1. Ag3Sc2Au2Zn intermetallic [P-4m2]: r2SCAN meta-GGA density 10.22 g/cm³, mean distance to the nearest neighbour 2.873 Å, lattice constant a 4.251 Å, lattice constant c 7.843 Å, mean distance from the Ag site to its 14 nearest neighbours 3.076 Å
2. Co5SbTe2 [I4/mmm]: rVV10 density 7.951 g/cm³, mean distance to the nearest neighbour 2.541 Å, lattice constant a 3.759 Å, lattice constant c 19.85 Å, mean distance from the Co site to its first shell of neighbours 2.607 Å
3. In3AlSb4 [I-42m]: r2SCAN meta-GGA density 5.299 g/cm³, mean distance to the nearest neighbour 2.741 Å, lattice constant a 6.457 Å, lattice constant c 12.90 Å, mean distance from the Sb site to its 4 nearest neighbours 2.797 Å
4. RuGe2 (ruthenium germanide) [I4/mcm]: r2SCAN meta-GGA density 8.789 g/cm³, mean distance to the nearest neighbour 2.547 Å, lattice constant a 5.797 Å, lattice constant c 5.539 Å, mean distance from the Ge site to its 15 nearest neighbours 2.992 Å
5. Ag3VTe4 (silver vanadium telluride) [P-43m]: r2SCAN meta-GGA density 5.604 g/cm³, mean distance to the nearest neighbour 2.654 Å, lattice constant a 6.401 Å, mean distance from Ag to its 4 nearest neighbours 2.723 Å
6. ScZr3O (scandium zirconium oxide) [Pm-3m]: r2SCAN meta-GGA density 5.881 g/cm³, mean distance to the nearest neighbour 2.466 Å, lattice constant a 4.555 Å, mean distance from the O site to its 6 nearest neighbours 2.277 Å
7. Cd2HgSnS4 (cadmium mercury tin sulfide) [Pmm2]: HSE06 hybrid DFT density 5.059 g/cm³, mean distance to the nearest neighbour 2.582 Å, lattice constant a 4.206 Å, lattice constant b 8.685 Å, lattice constant c 6.043 Å, mean distance from the Sn site to its 4 nearest neighbours 2.787 Å
8. Ca2Mg3InZn4 intermetallic [C222]: r2SCAN meta-GGA density 3.964 g/cm³, mean distance to the nearest neighbour 2.744 Å, lattice constant a 6.108 Å, lattice constant b 11.91 Å, lattice constant c 6.095 Å, mean distance from Mg to its 8 nearest neighbours 2.917 Å
9. BiInRb2Br4Cl2 [P1]: HSE06 hybrid DFT density 3.713 g/cm³, mean distance to the nearest neighbour 2.940 Å, lattice constant a 8.036 Å, lattice constant b 8.236 Å, lattice constant c 8.134 Å, mean distance from Cl to its nearest neighbour 2.727 Å
10. AlTlPAs [Cc]: HSE06 hybrid DFT density 5.646 g/cm³, mean distance to the nearest neighbour 2.456 Å, lattice constant a 8.265 Å, lattice constant b 8.264 Å, lattice constant c 7.107 Å, β of the conventional cell 125.2 °
11. CrCo2In [Fm-3m]: r2SCAN meta-GGA density 9.026 g/cm³, mean distance to the nearest neighbour 2.572 Å, lattice constant a 5.939 Å, mean distance from the Cr site to its 8 nearest neighbours 2.572 Å [expt.: a = 6.06 Å (Heusler)]
12. TaRe intermetallic [Pm-3m]: r2SCAN meta-GGA density 18.86 g/cm³, mean distance to the nearest neighbour 2.759 Å, lattice constant a 3.186 Å, mean distance from the Ta site to its 8 nearest neighbours 2.759 Å
13. Ru4Ni2Al3Ga3 intermetallic [I4/mmm]: DFT (PBEsol) density 8.762 g/cm³, mean distance to the nearest neighbour 2.538 Å, lattice constant a 4.215 Å, lattice constant c 17.32 Å, mean distance from Al to its 14 nearest neighbours 2.724 Å, mean distance from Ga to its 14 nearest neighbours 2.724 Å
14. MgPd3Pt2 [P-3m1]: r2SCAN meta-GGA density 13.29 g/cm³, mean distance to the nearest neighbour 2.672 Å, lattice constant a 4.429 Å, lattice constant c 5.395 Å, mean distance from the Pt site to its 14 nearest neighbours 2.884 Å
15. B4P2AsSb [P3m1]: r2SCAN meta-GGA density 4.571 g/cm³, mean distance to the nearest neighbour 2.018 Å, lattice constant a 3.364 Å, lattice constant c 11.19 Å, mean distance from the B site to its 4 nearest neighbours 2.075 Å
16. spinel magnesium indium selenide: r2SCAN meta-GGA density 5.197 g/cm³, mean distance to the nearest neighbour 2.640 Å, lattice constant a 11.34 Å, mean distance from In to its 6 nearest neighbours 2.756 Å
17. Mg3BeS4 (magnesium beryllium sulfide) [R-3m]: r2SCAN meta-GGA density 2.679 g/cm³, mean distance to the nearest neighbour 2.512 Å, lattice constant a 3.576 Å, lattice constant c 35.30 Å, mean distance from the Be site to its 6 nearest neighbours 2.426 Å
18. KCs2P (potassium cesium phosphide) [Fm-3m]: DFT (PBEsol) density 3.775 g/cm³, mean distance to the nearest neighbour 3.634 Å, lattice constant a 8.392 Å, mean distance from the Cs site to its 8 nearest neighbours 3.634 Å
19. CsRbBr2 (cesium rubidium bromide) [P-6m2], m/n superlattice, m = 1, n = 1: r2SCAN meta-GGA density 3.498 g/cm³, mean distance to the nearest neighbour 3.531 Å, lattice constant a 4.876 Å, lattice constant c 8.719 Å, mean distance from Cs to its 6 nearest neighbours 3.622 Å, mean distance from Rb to its 6 nearest neighbours 3.501 Å
20. NaInSeTe [R3m]: r2SCAN meta-GGA density 4.085 g/cm³, mean distance to the nearest neighbour 2.648 Å, lattice constant a 4.548 Å, lattice constant c 23.45 Å, mean distance from the Na site to its 3 nearest neighbours 2.746 Å
21. Hf2TaVS4Se4 [C2/m]: r2SCAN+D3(BJ) density 6.418 g/cm³, mean distance to the nearest neighbour 2.507 Å, lattice constant a 12.04 Å, lattice constant b 7.164 Å, lattice constant c 8.583 Å, β of the conventional cell 133.8 °
22. Rb2SrSnS4 (rubidium strontium tin sulfide) [I-42m]: r2SCAN meta-GGA density 3.556 g/cm³, mean distance to the nearest neighbour 2.711 Å, lattice constant a 8.018 Å, lattice constant c 7.345 Å, mean distance from the Rb site to its 14 nearest neighbours 3.676 Å
23. Sn3GeO6 [R3]: r2SCAN+rVV10 density 5.432 g/cm³, mean distance to the nearest neighbour 2.025 Å, lattice constant a 5.264 Å, lattice constant c 20.05 Å, mean distance from Sn to its 3 nearest neighbours 2.083 Å, mean distance from Ge to its 3 nearest neighbours 1.964 Å
24. ZrTi intermetallic [P4/mmm]: DFT (PBEsol) density 5.941 g/cm³, mean distance to the nearest neighbour 3.004 Å, mean distance from Zr to its 12 nearest neighbours 3.019 Å, mean distance from Ti to its 12 nearest neighbours 3.019 Å